Computed values

At the PBE level, Mg2Pr3NiSn4 intermetallic (No. 63) shows a lattice constant a of 4.610 Å, a lattice constant b of 16.55 Å and a lattice constant c of 13.64 Å. At the PW91 level, TaAs (Fm-3m) (remark: doubtful: it includes the strain energy of another functional's geometry) shows an energy relative to the I41md structure of 560.0 meV/atom. At the PBE level, Al2AsSb (Cm) shows a volume of 26.7 Å³/atom. At the PBE level, the molybdenum titanium nitride MoTiN2 (No. 187) shows a density of states within about 0.2 eV of the Fermi level of 0.601 states/eV per atom and a mean Fermi velocity of 2.534 10⁵ m/s. According to MACE-MPA-0 (machine-learned potential), Mo2NiCo intermetallic (No. 156) (remark: without LO-TO splitting) has a highest zone-center phonon of 202 cm-1. At the PBE level, the tungsten vanadium oxide WV3O8 (No. 65) shows a magnetic moment of 0.41 μB/atom. According to PET-MAD-S 1.6 (machine-learned potential), CdZnSeTe (R3m) (+1% uniaxial strain along [1-100]) has a lowest optical phonon at the zone centre (negative if imaginary) of 38.36 cm⁻¹. According to PBE, L12-ordered NiPd3 (constrained to the Al3Ni lattice) has an elastic constant C44 of 82.64 GPa, a largest spin moment on one atom of 0.811 μB, a Poisson's ratio (Hill average) of 0.351, a longitudinal speed of sound in a polycrystal of 4.814 km/s, a transverse speed of sound in a polycrystal of 2.306 km/s and an elastic Debye temperature of 318.8 K. At the HSE06@PBE level, Y2TaNbO8 (P2) shows a theoretical smallest direct gap of 5.837 eV. At the PBEsol level, ordered Ge0.875Si0.125 (No. 156) (uniaxial strain ∥ [11-20]: -1.5%) shows an energy relative to the unstrained cell of 2.168 meV/atom and a uniaxial stress, positive in tension of -2.040 GPa. According to LDA, CdZnO2 (Pmc21) has a volume of 13.4 Å³/atom. At the WC level, the potassium platinum palladium carbide K4PtPdC4 (No. 164) (remark: doubtful) shows a hole mass (harmonic mean over directions) of 0.612 m_e.